DFT results

r2SCAN+rVV10 predicts that Sc-P co-doped Pbcn HfO2 (3.12 cat.% Sc, 3.12 cat.% P) (stress-free, one quasi-random Hf30ScPO64 cell) has an effective CN of Sc of 5.9, an average bond length of Sc of 2.100 Å, an effective CN of Hf of 5.7, an average bond length of Hf of 2.076 Å, an effective CN of P of 4.0 and an average bond length of P of 1.582 Å.
r2SCAN+rVV10 predicts that tetragonal (P42/nmc) Hf0.5Zr0.5O2 with Sc on 3.12% of the cation sites and H on 1.56% of the anion sites (stress-free, one quasi-random Zr16Hf15ScO63H cell) has an effective CN of Sc of 6.7, an average bond length of Sc of 2.149 Å, an effective CN of Hf of 6.6, an average bond length of Hf of 2.139 Å, an effective CN of Zr of 6.7 and an average bond length of Zr of 2.154 Å.